formula & method & shortest bond from adsorbate C to surface Co [Å] & shortest bond from adsorbate C to surface Si [Å] & shortest bond from adsorbate N to surface Si [Å] & shortest bond from adsorbate N to surface Co [Å] & longest C-N bond length within the adsorbate [Å] & C-C bond length within the adsorbate [Å] \\
\hline
CH$_3$N(CH$_3$)CH$_2$CH$_2$N(CH$_2$)CH$_2$ on the Co/Si-terminated (110) surface of CoSi$_2$ & rev-vdW-DF2 & 2.04 & 1.96 & 1.92 & 2.30 & 1.53 & 1.51 \\